1. As substituting for Si at the coincidence interface of Pnma NiSi(010) with Ta-terminated WC-type TaN(0001), substituting on the most compressed Si site, one solute atom per 1.42 nm², matched at 5:19 surface cells, rotated by 7.4°, TaN strained by 3.5% and -3%: r2SCAN (remark: not checked against measurements; an idealized interface, with no sites tried inside the TaN) energy of the segregated solute minus that of the solute on a substitutional site in bulk NiSi 0.18 eV